Formula	Space group	Theory	Wire-grid extinction ratio at 193 nm [dB]	Wire-grid transmittance at 193 nm [%]
HgIn₆Te₄	P1̄	Meep, on r2SCAN+rVV10	8.2	26
HfVO4	C2/m	Meep, on r2SCAN+U with the gap of HSE06	25.9	30